Calculated properties

* β-Si3N4(0001) terminated with 6.0 NH2 and 6.0 NH groups per nm², reaction N-H* + GeMe4 → N-GeMe3* + CH4 (first ligand exchange), in-plane supercell area of 1.50 nm²: r2SCAN+rVV10 new Ge-N bond length in the product 1.84 angstrom